We ran GGA-PBE on cinnabar-type CdTe and found that its E_form is -0.4 eV atom⁻¹. In the lab, CdTe (F-43m) shows a formation enthalpy of -99.6 kJ/mol (298 K).
When an isolated sheet of HfVSe4 (space group P2/m) (1 layer) is calculated with GGA-PBEsol (remark: doubtful: it includes the strain energy of another functional's geometry), the E_form is -1.0 eV atom⁻¹.
We ran PET-MAD-S 1.6+D3(BJ) (machine-learned potential) on CuPt-ordered InGaSb2 (space group R3m) and found that its E_form is -0.2 eV atom⁻¹.
We ran PET-OMat-S (machine-learned potential) on CoNiGe2Si2 (space group R3m) and found that its E_form is -0.3 eV atom⁻¹.
When TaWMo2 (space group P2/m) is calculated with r²SCAN, the E_form is -0.1 eV atom⁻¹.
We ran GGA-PBEsol on CuPt-ordered In2SbAs (space group R3m) and found that its E_form is -0.1 eV atom⁻¹.
When ordered TiCl1.5I1.5 (space group Pm) is calculated with r²SCAN (remark: doubtful: it includes the strain energy of another functional's geometry), the E_form is -1.5 eV atom⁻¹.
When an isolated sheet of ordered InSe0.5S0.5 (space group R3m) (1 layer) is calculated with PET-OMAD-S+D3(BJ) (machine-learned potential), the E_form is -0.4 eV atom⁻¹.
When ordered Sb2S1.5Te1.25Se0.25 (space group Pm) is calculated with r²SCAN (remark: doubtful: it includes the strain energy of another functional's geometry), the E_form is -0.2 eV atom⁻¹.
We ran r²SCAN on ordered PtSi0.25Ge0.75 (space group I4mm) and found that its E_form is -0.4 eV atom⁻¹.
When ordered Si1.5Ge1.5N4 (space group Pm) is calculated with PET-OMat-S+D3(BJ) (machine-learned potential), the E_form is -0.7 eV atom⁻¹.
When GeSb2SeTe3 (space group R3m) is calculated with SevenNet-0 (machine-learned potential) (remark: doubtful: it includes the strain energy of another functional's geometry), the E_form is -0.2 eV atom⁻¹.
When CdBi2O6 (space group Pmn21) is calculated with SCAN (remark: doubtful: it includes the strain energy of another functional's geometry), the E_form is -0.8 eV atom⁻¹.
We ran GGA-PBEsol on In2Al2SeS5 (space group C2) and found that its E_form is -0.8 eV atom⁻¹.
We ran SevenNet-l3i5 (machine-learned potential) on LaYO3 (space group R32) and found that its E_form is -3.4 eV atom⁻¹.
When Y2ClF (space group R3m) is calculated with DFT-LDA (remark: doubtful: it includes the strain energy of another functional's geometry), the E_form is -2.2 eV atom⁻¹.
We ran PET-MAD-S 1.6 (machine-learned potential) on InAl2As3 (space group I-4m2) and found that its E_form is -0.5 eV atom⁻¹.
When Bi3SbTe6 (space group Cm) is calculated with DFT-LDA (remark: doubtful: it includes the strain energy of another functional's geometry), the E_form is -0.2 eV atom⁻¹.
When ZrCuInBi (space group P4/nmm) is calculated with PW91 (remark: doubtful: it includes the strain energy of another functional's geometry), the E_form is -0.1 eV atom⁻¹.
We ran PW91 on HfSnO4 (space group Cmmm) (remark: doubtful: it includes the strain energy of another functional's geometry) and found that its E_form is -2.5 eV atom⁻¹.
We ran PET-OMAD-S+D3(BJ) (machine-learned potential) on HfSn2Se6 (space group C2/m) and found that its E_form is -0.6 eV atom⁻¹.
When ordered Mg0.125Cd0.125Zn0.75O (space group Cm) is calculated with MACE-MPA-0 (machine-learned potential), the E_form is -1.7 eV atom⁻¹.
We ran SevenNet-l3i5 (machine-learned potential) on ordered Hg0.5Zn0.5Se0.5Te0.25S0.25 (space group R3m) and found that its E_form is -0.4 eV atom⁻¹.
When Al5P2As3 (space group R3m) is calculated with LAK (remark: doubtful: it includes the strain energy of another functional's geometry), the E_form is -0.6 eV atom⁻¹.